We ran transition-state theory on r2SCAN+rVV10 on the reaction Mo(PhEt)2 → C16H19Mo* + H* (by C-H scission; Mo(PhEt)2 = bis(ethylbenzene)molybdenum) at a full inhibitor layer of bis(dimethylamino)dimethylsilane (bound by SiMe2(NMe2)2 → SiC4H12N* + C2H6N*; 1.3 per nm²), less one molecule per cell, on clean W(110) (1.48 nm² periodic slab, gas held at 10 Pa) (remark: not checked against measurements; with estimated vibrations) and found that its log10 of the backward rate constant (s⁻¹) at 250 °C is 2.7.